At the HSE06 on r²SCAN geometries level, a Ga atom (neighbours O at 1.89, 1.89, 1.92 and 2.01 Å; H at 1.75 Å; nearest metal Ga at 2.95 Å; 1.75 Å from the defect) at interstitial H (charge -1; as H on metal; nearest metals Ga at 1.8 Å, In at 2.0 Å, Zn at 2.3 Å, Ga at 2.9 Å and In at 3.2 Å) in amorphous InGaZnO₄ (a-InGaZnO₄) (remark: such values missed their lab check; a learned potential made the glass; usually not the lowest form at this charge; includes a lasting rearrangement of the glass) shows a ⁷¹Ga quadrupolar coupling constant C_Q of 16.4 MHz and an asymmetry parameter η of the electric field gradient tensor of 0.25.